Computed values

Calculations on an O atom (bonded to 4 In; 3.62 Å from the defect) at an O vacancy (charge 0; the missing O was bonded to 3 In and 1 Ga; nearest metals In at 1.9 Å, In at 2.0 Å, In at 2.5 Å, Ga at 2.5 Å and Ga at 2.9 Å) in amorphous InGaZnO4 with r2SCAN (remark: such values missed their lab check; a learned potential made the glass) yield a quadrupole coupling C_Q of ¹⁷O of -1.83 MHz and a field-gradient asymmetry η of 0.55.